First-principles data

[r2SCAN] Ga at an Ta site in a-TaN, avg. over sites (remark: not checked against measurements; a learned potential made the glass): ΔE_sub, reference: bulk Ga, bulk Ta = 2.08 eV
[RPBE on rescaled rev-vdW-DF2 geometries] Si-terminated PtSi(011) surface with one Si atom at 3.1 Å depth replaced by P, shortest axis b, longest axis c (remark: the same calculation in rev-vdW-DF2 missed its lab check on pure metals): E_form(P_Si) with respect to PH3(g) − 3/2 H2(g) and solid Si = 1.23 eV, impurity segregation energy, E(this site) − E(same site type 5.1 Å deep) = 0.12 eV
[BEEF-vdW on rescaled rev-vdW-DF2 geometries] I substituting for one W atom at a depth of 2.2 Å in W(110) (remark: the same calculation in rev-vdW-DF2 missed its lab check on pure metals): reaction energy for substituting I for W, consuming HI(g) and yielding ½ H2(g) and W(s) = 5.21 eV, impurity segregation energy, E(this site) − E(same site type 4.4 Å deep) = 0.20 eV
[r2SCAN+rVV10 on rescaled rev-vdW-DF2 geometries] W substituting for one Rh atom at a depth of 4.3 Å in Rh(111) (remark: the same calculation in rev-vdW-DF2 missed its lab check on pure metals; the slab may have a lower magnetic state): reaction energy ΔE for host + W(s) → W-substituted host + Rh(s) = -1.08 eV